Calculated properties

At the r2SCAN+rVV10 level, the (111) surface of La3MgO (Pm-3m) (ending in half a plane of O over La3Mg) shows a vertical relaxation of surface oxygen (negative towards the centre of the slab) of -0.59 Å. According to r2SCAN, the Ba₂Ca(HPO₄)₂(H₂PO₄)₂(010) surface (P2₁/c) (outermost layer H, subsurface O, O, PO and H) has a vertical relaxation of surface hydrogen (negative towards the centre of the slab) of -0.52 Å. At the r2SCAN level, the Co₈Ge(301) surface (I4/mmm) (outermost layer Co₈Ge, subsurface Co₈Ge) shows a vertical relaxation of surface germanium (negative towards the centre of the slab) of 0.24 Å. At the r2SCAN level, the Sr₆Mg₂₃(110) surface (Fm3̄m) (outermost layer 2 Sr, subsurface half a layer of Mg and 2 Mg) shows a vertical relaxation of surface strontium (negative towards the centre of the slab) of -0.04 Å.